{"compound": "BaSr7Ga4Nb4O24", "space_group": "P-4", "method": "PBE0", "bandgap calculated with spin–orbit coupling (SOC) [eV]": 5.72, "theoretical density [g/cm³]": 6.02, "decomposition energy (negative if stable) [meV per atom]": 5}
{"compound": "Ni2TiTe2", "space_group": "Pmma", "method": "r²SCAN", "transport spin polarisation Pt (negative for minority spin) [%]": 0.00, "smallest principal plasma frequency [eV]": 0.62, "maximum plasma frequency over all directions [eV]": 3.54, "resistivity × mean free path (ρλ) [10⁻¹⁶ Ω m²]": 25.3, "minimum ρλ over the transport axes [10⁻¹⁶ Ω m²]": 15.6, "resistivity scaling figure of merit ρ0 × λ (worst axis) [10⁻¹⁶ Ω m²]": 218.4}
{"compound": "V2ReMn", "space_group": "Fm-3m", "method": "r²SCAN", "K0 [GPa]": 162}
{"compound": "Fe6Al8Si3Te8", "space_group": "P2/c", "method": "r²SCAN", "site magnetic moment (max.) [μ_B]": 2.22, "magnetization [T]": 0.00, "absolute value of the spin polarization at EF [%]": 0.00, "E(lowest non-FM order) − E(FM) [meV per magnetic atom]": -72}
{"compound": "BaTaNbO6", "space_group": "P3", "method": "r2SCANh", "optical permittivity ε_opt": 3.67, "minimum optical phonon frequency at q = 0 [cm^-1]": 68, "highest phonon frequency at Γ with the non-analytical term correction [cm^-1]": 797}
{"compound": "MnIn", "space_group": "P4/mmm", "system": "(110) surface", "method": "r²SCAN", "surface energy σ [J/m^2]": 0.92}
{"compound": "orpiment (arsenic trisulfide)", "space_group": "P21/c", "method": "AMSET (on r2SCAN's bands)", "photodiode electron mobility μn [cm²/Vs]": 15.5, "mobility μp of holes in the photodiode material [cm²/Vs]": 22.0}
{"compound": "TiCdAl38Sb40", "space_group": "R3m", "method": "r2SCAN+rVV10", "ΔHf [eV per atom]": -0.21}
{"compound": "Cs3TaSb8", "space_group": "C2", "system": "(110)-oriented surface", "method": "r2SCAN+rVV10", "remark": "may be polar", "surface energy σ [J/m^2]": 0.23}
{"compound": "AgTaI6", "space_group": "R-3", "system": "element: Ag", "method": "r2SCAN+rVV10", "lowest phonon frequency among zone-center optical and cell-doubling modes (dispersion-corrected r2SCAN) [cm^-1]": 22}
{"compound": "HfIrSn", "space_group": "P-62c", "system": "(11-22)-oriented surface", "method": "r²SCAN", "surface energy σ [J/m^2]": 1.48}
{"compound": "TiMnCo4Zn2", "space_group": "P4/mmm", "system": "(211)-oriented surface", "method": "PBEsol", "surface energy σ [J/m^2]": 2.61}